Simulation summary

1. VNiB (Cmcm): r²SCAN mean Bader charge (V) 1.26 e, mean Bader charge (Ni) -0.39 e, mean Bader charge (B) -0.88 e
2. tetragonal Ni$_{4}$Zn$_{8}$In (I4/mmm): r²SCAN electrons per atom (filled shells, Ni 3d) 9.1, band centre from the Fermi level (filled shells, Ni 3d) -1.83 eV, electrons per atom (filled shells, Zn 3d) 10, band centre from the Fermi level (filled shells, Zn 3d) -7.62 eV, electrons per atom (filled shells, In 5s) 1.6, band centre from the Fermi level (filled shells, In 5s) -5.98 eV
3. orthorhombic Ba$_{4}$PHS$_{2}$ (Imma): HSE theoretical least direct gap 1.36 eV, theoretical band gap with spin-orbit coupling 1.35 eV
4. monoclinic Zr$_{2}$PdSi$_{2}$ (C2/m): r²SCAN states at the Fermi level 0.42 per eV per atom